When a free-standing (-111) film of 6 cation layers cut from monoclinic (P21/c) Hf0.5Zr0.5O2 (Hf and Zr in alternate planes, bare, doped with 1 Ce for Hf per 44 Å² cell, dopants in the second cation layer) is calculated with r2SCAN on r2SCAN+rVV10 geometries (remark: not checked against measurements), the dopant solution energy per Ce atom, fluorite CeO2 consumed and monoclinic HfO2 released is 0.884 eV per Ce and the vacuum-level offset of the doped film minus that of the undoped film (dopant-side face relative to the opposite face) is -0.04 eV.